Simulation summary

formula; system; functional; remark; result
monoclinic hafnia; pair made of titanium substituting for hafnium and the hydrogen interstitial, spin-polarized, total moment 0 μB at charge state +1 and 1 μB at charge state 0, not the lowest-energy structure but a metastable one at charge state +1; hybrid DFT (HSE06); -; "(1+/0) donor level above the valence band 3.30 eV; (1+/0) donor level below the conduction band 2.42 eV"
step in which adsorbed AlH(CH₃)₂Cl and adsorbed RuCl₃ react to give adsorbed Al(CH₃)₂Cl and adsorbed RuHCl₃ on Al/Ru-terminated RuAl(110); -; RPBE//rev-vdW-DF2; this method puts whole depositions too far uphill; reaction energy relative to isolated adsorbed species, without coadsorbate interactions -0.87 eV
bare amorphous Al2O3; "Cl atom (bonded to Al, and to Al of the surface; Cl-Al 2.28 Å, Cl-surface Al 2.29 Å) of intact adsorbed AlCl3, coverage 0.90 per nm²"; PBEsol ΔSCF on r²SCAN+rVV10 geometries; "its lab check passed, but had no case like this; one small patch, and a learned potential made the glass; partly dissociated, with a bond stretched by over 18%; a bond of the surface opens"; Cl 2p3/2 core ionization energy (relative to the vacuum level of the surface with no adsorbate, calibrated using one experimental peak) 205.91 eV
GaAs (110) surface, bare before adsorption, with 0.7 × 10¹⁴ O atoms/cm² adsorbed; reaction H2O(g) → O(surface) + H2(g), periodic surface cell, 1.35 nm² in area; r²SCAN+rVV10; "this method missed its lab check on metals; a rebuilt layer, which a real surface needn't reach"; ΔEr averaged over coverage from 0 to this value 0.76 eV